According to r2SCAN+rVV10, CrSiO5 (Cmc21) has a V/N of 14.2 Å^3/atom.
According to r2SCAN+rVV10, cubic cesium strontium chloride (Pm-3m) has a V/N of 35.6 Å^3/atom.
At the r2SCAN+rVV10 level, BiHgZnO3 (P2/m) shows a V/N of 16.3 Å^3/atom.
At the DFT (r2SCAN) level, BaY2BeO5 (I4/mcm) shows a V/N of 12.4 Å^3/atom.